- trigonal Ti3MoAl2 (space group P-3m1, no. 164), neutral molybdenum on the aluminum site, 54-atom cell, from the pure elements: BEEF-vdW (remark: doubtful: it includes the strain energy of another functional's geometry) formation energy E_f 0.4 eV
- monoclinic Hf3Cu6Ga5 (space group C2/m, no. 12), neutral vacant hafnium site (12-fold site), 28-atom cell, from the pure elements: r2SCAN+SOC (remark: doubtful: it includes the strain energy of another functional's geometry) formation energy E_f 2.9 eV
- trigonal ordered Mg0.875Zn0.125 (space group P3m1, no. 156), neutral magnesium on the zinc site, 72-atom cell, Mg-rich: DFT (PBEsol) formation energy E_f 0.0 eV
- KV5S8 (space group C2/m), neutral V vacancy (site 2 of 3), 28-atom cell, from the pure elements: vdW-DF-cx (remark: doubtful: it includes the strain energy of another functional's geometry) formation energy E_f 2.6 eV
- monoclinic K2YBiS4 (space group P2/m, no. 10), neutral yttrium self-interstitial, 32-atom cell, from the pure elements: HSE06 hybrid DFT (remark: doubtful: it includes the strain energy of another functional's geometry) formation energy E_f -0.7 eV
- rhombohedral ordered Mg0.5Cd0.5Se0.75Te0.25 (space group R3m, no. 160), neutral vacant cadmium site (next to 4 Se), 32-atom cell, from the pure elements: r2SCAN+D3(BJ)-ATM (remark: doubtful: it includes the strain energy of another functional's geometry) formation energy E_f 3.8 eV
- tetragonal YbMnSb2 (space group P4/nmm, no. 129), neutral vacant antimony site (8-fold site), 32-atom cell, from the pure elements: DFT (PBEsol) (remark: doubtful) formation energy E_f 1.3 eV
- HfPdNiAl (space group P63mc), neutral Pd-on-Hf antisite, 32-atom cell, from the pure elements: r2SCAN meta-GGA formation energy E_f 2.0 eV
- Sr2Rh4PdSb3 (space group P-4m2), neutral Sb vacancy (4-fold site), 30-atom cell, from the pure elements: r2SCAN meta-GGA formation energy E_f 2.9 eV
- double perovskite Cs2NaFeCl6 (space group Fm-3m, no. 225), neutral vacant chlorine site, 30-atom cell, from the pure elements: DFT (PBEsol) formation energy E_f 1.3 eV
- tetragonal TiW2Al5 (space group P4/mmm, no. 123), neutral vacant titanium site, 32-atom cell, from the pure elements: r2SCAN meta-GGA formation energy E_f 1.5 eV
- trigonal CdHgZnSe3 (space group P3m1, no. 156), neutral selenium on the mercury site (site 1 of 2), 36-atom cell, from the pure elements: DFT-LDA formation energy E_f 1.6 eV
- trigonal CaMg2PAs (space group P3m1, no. 156), neutral arsenic self-interstitial, 30-atom cell, from the pure elements: HSE06 hybrid DFT (remark: doubtful: it includes the strain energy of another functional's geometry) formation energy E_f 3.0 eV
- monoclinic IrAgBi2O8 (space group P2/m, no. 10), neutral vacant oxygen site (site 2 of 3), 24-atom cell, from the pure elements: DFT (PBEsol) formation energy E_f 1.5 eV
- TiRh2Si (space group I4/mmm), neutral Rh-on-Ti antisite, 32-atom cell, from the pure elements: r2SCAN+SOC (remark: doubtful: it includes the strain energy of another functional's geometry) formation energy E_f 1.7 eV
- monoclinic ordered In0.75Ga0.25Sb (space group C2, no. 5), neutral antimony self-interstitial, 24-atom cell, from the pure elements: r2SCAN+SOC (remark: doubtful: it includes the strain energy of another functional's geometry) formation energy E_f 1.1 eV
- tetragonal ordered Hf2Ge0.5Si0.5 (space group I422, no. 97), neutral vacant germanium site, 24-atom cell, from the pure elements: vdW-DF-C09 (remark: doubtful: it includes the strain energy of another functional's geometry) formation energy E_f 3.7 eV
- trigonal Pt2AgSe3 (space group P-3m1, no. 164), neutral silver on the platinum site (6-fold site), 36-atom cell, from the pure elements: DFT (PBEsol) formation energy E_f 0.8 eV
- CaPtAl (space group Pbcm), neutral Pt-on-Al antisite, 24-atom cell, from the pure elements: optB88-vdW (remark: doubtful: it includes the strain energy of another functional's geometry) formation energy E_f 0.3 eV
- tetragonal ordered Hf0.5Ti0.5Ir2Zn (space group P4/mmm, no. 123), neutral vacant zinc site (site 1 of 2), 32-atom cell, from the pure elements: r2SCAN meta-GGA formation energy E_f 2.3 eV
- tetragonal MoCo3 (space group I4/mmm, no. 139), neutral vacant molybdenum site, 32-atom cell, Mo-rich: PET-OMat-S (machine-learned potential) formation energy E_f 2.8 eV
- BaSb (space group P-62m), neutral Ba vacancy (site 2 of 2), 36-atom cell, Ba-rich: r2SCAN+D3(BJ)-ATM (remark: doubtful: it includes the strain energy of another functional's geometry) formation energy E_f 4.5 eV
- triclinic ordered Sn0.25Si0.75 (space group P1, no. 1), neutral vacant tin site (site 2 of 2), 32-atom cell, Sn-rich: SevenNet-0 (machine-learned potential) formation energy E_f 2.0 eV
- monoclinic TiNb2WC2 (space group Pm, no. 6), neutral vacant tungsten site (site 2 of 2), 24-atom cell, from the pure elements: HSE06 hybrid DFT (remark: doubtful: it includes the strain energy of another functional's geometry) formation energy E_f 4.8 eV